Within r²SCAN, an O atom (bonded to 1 In and 3 Zn; 3.88 Å from the defect) at an O vacancy (charge +2; the missing O was bonded to 1 In, 1 Ga and 1 Zn; nearest metals In at 2.2 Å, Ga at 2.4 Å, Zn at 2.7 Å, Zn at 2.8 Å and In at 3.2 Å) in InGaZnO4 with an amorphous structure (remark: not checked against measurements; a learned potential made the glass; without the cell's charged background, about 0.2 eV higher per unit of positive charge; with the core hole its sign may differ) is found to have an initial-state O 1s core-level binding energy shift relative to the O average in the defect-free film of 0.54 eV and an initial-state O 1s core-level binding energy shift relative to the same atom in the defect-free structure of 0.33 eV.